Computed values

r2SCAN on HSE06 geometries gives a Co_Al center in w-aluminum nitride (charge 0, spin 2, about Cs symmetry, nucleus: Al with 4 N at 1.88 to 1.90 Å, 3.12 Å from the atom with the most spin, mean of 2 alike) a quadrupole coupling constant C_Q(²⁷Al) of 1.40 MHz and an atomic spin population (Voronoi partitioning) of 0.009 electrons.
r2SCAN on HSE06 geometries predicts that the C_Al–Ga_Al pair in α-aluminium oxide (charge +2, spin 1/2, about C1 symmetry, nucleus: Al with 6 O at 1.86 to 2.02 Å, 2.02 Å from the atom with the most spin) has a quadrupole coupling constant C_Q(²⁷Al) of 3.94 MHz and an atomic spin population (Voronoi partitioning) of -0.005 electrons.